AuIn₈ (I4/mmm), (100) surface, 9.8 Å slab by PBEsol → N(E) within ~0.2 eV of EF 0.374 states/eV per atom